Computed values

Task: estimate the rev-vdW-DF2 result for PH* on Si-terminated CoSi₂(111).
Answer: shortest P–Co bond length between adsorbate and surface 2.36 Å, shortest P–Si bond length between adsorbate and surface 2.37 Å and adsorbate P–H bond length 1.44 Å